DFT results

Formula & Symmetry & System & Theory & Remark & Result \\
\hline
Ga4Al2PBi3Sb2 & P1 & - & PET-OMat-S (machine-learned potential) & - & E_f -0.05 eV atom⁻¹ \\
gamma-Nb4N3 & I4/mmm & B substituting for N (site 2 of 2), 1 in 15 & PBEsol & - & D(E) averaged from about 0.4 eV below to about 0.4 eV above E_F 0.430 states/eV per atom \\
V2CoNi2Si4 & P3m1 & neutral v_Si (next to 1 Co, 3 Ni and 6 Si), 36-atom cell & PBEsol+DMFT & - & largest local d moment surviving at long times in the paramagnet 1.294 μB; largest instantaneous d-electron local moment 2.253 μB \\
LiSrP & Pnma & - & mTASK & - & electron effective mass 0.55 m₀ \\
CaScCu2Ge2 & P-3m1 & - & MACE-MPA-0 (machine-learned potential) & - & volume 18.6 Å³/atom \\
NbRu2Cu & P4/mmm & - & r2SCAN & - & D(E) averaged from about 0.4 eV below to about 0.4 eV above E_F 0.865 states/eV per atom \\
Ga7PAs2Sb4 & Imm2 & neutral Sb_As (site 1 of 2), 28-atom cell & HSE06 & - & calculated largest E_g near the Fermi energy 0.927 eV; calculated energy separation between the highest filled and lowest empty states 0.927 eV \\
LaAuPb & Cmc21 & Ce_La, 1 in 8 & r2SCAN+rVV10 & doubtful: it includes the strain energy of another functional's geometry & ΔE_sub 0.30 eV \\
LiBeAs(11-20) & P63mc & 9.6 Å film & EV93 & - & electron affinity χ 2.86 eV \\
SrIrGe3(100) & I4mm & 8.9 Å film & SevenNet-0 (machine-learned potential) & - & surface energy σ 0.58 J/m^2 \\
PdTe2 & P-3m1 & - & HISS & - & D(E) averaged from about 0.4 eV below to about 0.4 eV above E_F 0.349 states/eV per atom \\
Co3Cu4(11-20) & R3m & 6.2 Å film & PBEsol & - & electron work function 4.54 eV \\